Computed values

We ran PBEsol on rescaled r²SCAN geometries (VASP) on Ge substituting for Ru at an intrinsic stacking fault (ISF) on (111) in cubic Ru (space group Fm-3m, cubic) (relative to the bulk site) (remark: not checked against measurements; the reference site may not be converged) and found that its site energy at 1.1 Å from the fault center (hexagonal stacking) is 0.433 eV, its relative energy of the site with local cubic stacking at a distance of 3.2 Å from the middle of the fault is 0.143 eV and its relative energy of the site with local cubic stacking at a distance of 5.4 Å from the middle of the fault is -0.056 eV. We ran ωB97M-V/C-PCM//B3LYP-D4 on the aqueous cleavage of the Si-O bond of SiH(SiH3)2-OH (a cluster model of silicon) by HF (3 further explicit waters, etchant at 1 mol/L, associative path) (remark: this method missed its lab check; the change with temperature is unreliable) and found that its log10 k (Eyring, per bond, k in s⁻¹, 80 °C, 1 M etchant) is 1.3. We ran DFT (r2SCAN) on an O atom (bonded to 2 Ga and 1 Zn; to 1 In, 2 Ga and 1 Zn without the defect; 2.58 Å from the defect) at an O vacancy holding one H (charge -1; as H on metal; the missing O was bonded to 2 In and 1 Ga; nearest metals Ga at 1.8 Å, In at 1.8 Å, In at 2.0 Å, Ga at 3.2 Å and Ga at 3.2 Å) in amorphous In-Ga-Zn oxide (In:Ga:Zn = 1:3:2) (remark: such values missed their lab check; a learned potential made the glass; it may ionize in a larger cell; metals trap two of the electrons, and in HSE06 such forms are almost never as stable as charge +1) and found that its oxygen-17 quadrupolar coupling C_Q is 5.64 MHz and its ηQ is 0.63. When interstitial C in beta-Si3N4 (space group P63/m) (net spin 1 μB at charge -1 and 0 μB at charge -2, in a metastable form at charge -2) is calculated with HISS (remark: one vibration describes it poorly; from an extrapolated curve; such barriers missed their lab check, and real ones can be far lower), the classical hole capture barrier at charge -2 from the configuration coordinate diagram is 2.14 eV.